Computed values

Crystal	Symmetry	System	Method	Result
TiRuAuSn	I-4m2	-	PET-OMAD-S (machine-learned potential)	softest optical mode frequency at q = 0 (negative if unstable) 86.37 cm^-1
InGa4BP6	P3m1	-	GFN1-xTB (tight binding)	softest optical mode frequency at q = 0 (negative if unstable) 38.88 cm^-1
Au3Cu	P4/mmm	-	HSE06	softest optical mode frequency at q = 0 (negative if unstable) 57.76 cm^-1
SnCdTe2	P3m1	ε_biax = +3% in the (0001) plane	LDA	softest optical mode frequency at q = 0 (negative if unstable) 16.12 cm^-1
HfPtS2Se2	P-3m1	-	r²SCAN+D3(BJ)	softest optical mode frequency at q = 0 (negative if unstable) 22.71 cm^-1
KPbIrH6	F-43m	-	SevenNet-0 (machine-learned potential)	softest optical mode frequency at q = 0 (negative if unstable) 25.37 cm^-1
Ga3P2As	Pmn21	-	r2SCAN	softest optical mode frequency at q = 0 (negative if unstable) 68.85 cm^-1; Tr(κ_L)/3 at 300 K 39.82 W/(m·K); directionally averaged lattice thermal conductivity at 300 K without isotope scattering 41.07 W/(m·K)
CaLiSb	I4/mmm	-	HSE06	softest optical mode frequency at q = 0 (negative if unstable) 65.64 cm^-1